DFT results

Crystal	Space group	Method	Formation energy from the elements [eV per atom]
W2La8Te4SeS	C2/m	PET-OMat-S (machine-learned potential)	-0.96